Calculated properties

Sr-Pt-Zn compound SrPt2Zn4 (space group No. 136) by HSE (remark: doubtful: it includes the strain energy of another functional's geometry) → ΔE_f -0.64 eV per atom
Zr-Cu-Ga compound ZrCuGa (space group No. 44), Cu(Zr)⁰ center (site 2 of 2), 24-atom cell, chemical potentials of the pure elements by r²SCAN+SOC (remark: doubtful: it includes the strain energy of another functional's geometry) → formation enthalpy 2.33 eV
Sr2ZnSbP (space group No. 46) by HSE → calculated bandgap 0.95 eV
FrCuO (space group Cmcm) by PET-MAD-S 1.6 (machine-learned potential) (remark: without LO-TO splitting) → highest optical phonon frequency at Γ 617 cm^-1
Ir2Rh (space group I4/mmm), (100) surface, 6.7 Å film by MACE-MPA-0 (machine-learned potential) → E_surf 2.80 J m-2
Cs2NbCl4I2 (space group No. 139) by r²SCAN-L → density of states within about 0.4 eV of the Fermi energy 0.812 states/eV per atom
TaVSi2AsP (space group No. 99) by SevenNet-0 (machine-learned potential) → mixing enthalpy with respect to P4mm TaVSi2As2 and P4mm TaVSi2P2 44.10 meV per atom
CrGe2F6 (space group No. 2), free-standing 2D crystal, thickness 1 layer by rVV10 → ionization potential (IP) 3.65 eV
yttrium ruthenium phosphide YRu6P4 (space group No. 187), P(Ru)⁰ center (11-fold site), 33-atom host supercell by MS0 → density of states within about 0.4 eV of the Fermi energy 0.355 states/eV per atom
Hf-Nb-Pd-Al compound Hf3Nb3Pd4Al6 (space group No. 38) by HSE → calculated bandgap 0.00 eV
ordered RbKZnSi0.5Ge0.5 (space group No. 38) by r²SCAN → directionally averaged hole effective mass (harmonic mean) 1.161 m_0, Voigt–Reuss–Hill shear modulus 8.16 GPa, modulus of elasticity (Hill average) 21.23 GPa, frequency of the highest optical mode at Γ in the computed cell 339.8 cm^-1, Poisson's ratio ν_H in the Hill approximation 0.301, polycrystalline P-wave velocity 3.051 km s⁻¹
Sc3Hf2Sb3 (space group P63/mcm), In substituting for Sb, 1 in 12 by mBEEF → density of states within about 0.4 eV of the Fermi energy 0.663 states/eV per atom